First-principles data

rev-vdW-DF2//r²SCAN+rVV10 gives the etch step (*O)SiF3 + CF2(g) → SiF3-CF2-*O (CF2 inserting into the Si-O back bond; once the site has reacted with 2 HF) on hydroxylated α-cristobalite SiO2(101) (4.9 OH/nm², single silanols) (computational cell spanning 1.63 nm² in the surface plane) (remark: r2SCAN+rVV10 missed its lab check on barriers) an activation barrier relative to the adsorbed reactants of 0.70 eV, a barrier height relative to the separated reactants of 0.36 eV and a reverse barrier height of 1.21 eV.
RPA on r²SCAN's orbitals predicts that an extra potassium atom in amorphous hydrogenated silicon carbide (a-SiC:H) with H content of 42% (charge state q = +1, arithmetic mean over cells) (remark: not checked against measurements; the glass is a bond-switching model; from 1 of 3 cells) has a ΔE_m relative to r2SCAN for migration 10 Å from the lowest site of -0.09 eV.